First-principles data

Compound; Space group; Case; Method; Remark; Result
Y6GaAs2; -; (10-10) film, about 14 Å thick (on the ordered crystal's own axes), with Sc for the outermost Y; SG4; -; DOS near E_F (about ±0.2 eV) 1.265 states/eV per atom
Ti5TaRu6; Immm, No. 71; (001) facet, thickness t = 13.0 Å; HISS; -; work function 4.6 eV
MoNbAs3; C2/m; -; DFT-HSE06; -; theoretical electronic band gap 0.0 eV
V9Te8; P1; Nb substituting for V (site 1 of 9), 1 in 18; SevenNet-0 (machine-learned potential); -; substitution energy -0.5 eV
VIr3; Pm-3m; Mg substituting for V, 1 in 8; DFT-r2SCAN; -; substitution energy 0.8 eV
Cs2HfCl4Br2; C2/m; (100) surface, 19.1 Å film; TM; -; electron affinity (EA) 2.3 eV
Ta4WRu3; I4/mmm, No. 139; -; DFT (LDA); -; DOS near E_F (about ±0.4 eV) 0.888 states/eV per atom
Ga8P7As; Fmm2; neutral As-on-Ga antisite (site 4 of 4), 32-atom cell, from the pure elements; PET-OMAD-S (machine-learned potential); -; E_f 2.1 eV
Sr2CuO2ClI; I4mm, No. 107; -; DFT-PBEsol; -; "elastic constant C33 26.95 GPa; elastic constant C44 16.86 GPa; Hill-averaged Poisson ratio 0.225; longitudinal sound velocity v_l (polycrystalline) 3.771 km s⁻¹; shear sound speed (polycrystalline) 2.246 km s⁻¹; θ_D from elastic constants 272.7 K"
Al7As6Sb; R3m, No. 160; neutral missing Al atom (VAl) (site 2 of 7), 42-atom cell, μ_i = μ_i(pure element); AM05; doubtful: it includes the strain energy of another functional's geometry; E_f 2.4 eV
MnPt5P; P4/mmm, No. 123; Co incorporated on the Pt sublattice (CoPt) (11-fold site), 1 of 20 replaced; DFT-r2SCAN; -; "lattice parameter along the a axis 3.907 angstrom; lattice parameter c 6.886 angstrom; ⟨d_NN⟩ (dopant site, 2-fold coordination) 2.380 angstrom; relative variation of the volume per atom -0.793 %"
B2 CoAl; Pm-3m, No. 221; Ti incorporated on the Co sublattice (TiCo), 1 of 16 replaced; DFT-r2SCAN; doubtful; "lattice parameter along the a axis 2.859 angstrom; ⟨d_NN⟩ (dopant site, 8-fold coordination) 2.603 angstrom; relative variation of the volume per atom 3.811 %"
HfSnS4; Pmc21, No. 26; 2D slab, 2-layer; TASK; -; valence band maximum below the vacuum level 7.1 eV
SnSi; P21, No. 4; -; SCAN0; -; median ħω of optical transitions 3.444 eV
Cd2HgTe3; Pmn21, No. 31; (100) facet, thickness t = 9.2 Å; sX-LDA; -; theoretical electronic band gap 1.6 eV
AlNbO4; I41md, No. 109; -; DFT-r2SCAN; -; E_form -3.0 eV atom⁻¹